Simulation summary

Q: What does HSE06 give for Sr2Ir2AlSi in P4mm?
A: The density of states N(E) averaged over approximately EF ± 0.4 eV is 0.411 states/eV per atom.